DFT results

Ge₂SnSi₃N₈ (C2, no. 5)
functional: PBEsol
energy of mixing ΔE_mix (reference states: GeSi₂N₄ and GeSn₂N₄, both in space group I4̄2d): 57.93 meV atom⁻¹